Calculated properties

FeNi2Te4 (C2/m), at 7.5 GPa; r2SCAN meta-GGA; lattice constant a: 12.12 Å; lattice constant b: 3.826 Å; lattice constant c: 6.505 Å; density: 8.742 g/cm³; mean distance to the nearest neighbour: 2.518 Å; shortest distance from Te to its first shell of neighbours: 2.508 Å
GeSi5C5Sn (P3m1), at 10 GPa; r2SCAN meta-GGA; lattice constant a: 3.181 Å; lattice constant c: 16.36 Å; density: 4.537 g/cm³; mean distance to the nearest neighbour: 1.912 Å; shortest distance from C to its first shell of neighbours: 1.808 Å; longest distance from C to its first shell of neighbours: 2.158 Å
trigonal Pt3 Se4 Te2 (#156), under an applied pressure of 1 GPa; r²SCAN+D3(BJ); lattice constant a: 3.847 Å; lattice constant c: 15.05 Å; density: 9.954 g/cm³; mean distance to the nearest neighbour: 2.570 Å; shortest distance from Se to its first shell of neighbours: 2.538 Å; longest distance from Se to its first shell of neighbours: 2.564 Å
Ba2TaO4 (I4/mmm), at 2 GPa; r2SCAN meta-GGA; lattice constant a: 4.067 Å; lattice constant c: 13.34 Å; density: 7.819 g/cm³; mean distance to the nearest neighbour: 2.206 Å